According to r²SCAN+rVV10, P4/ncc Sr3SiO5(101) on P21/c ZrO2(11-1) has a work of separation of 2.03 J/m², a shortest distance across of 1.99 Å and an interface dipole of -1.74 eV.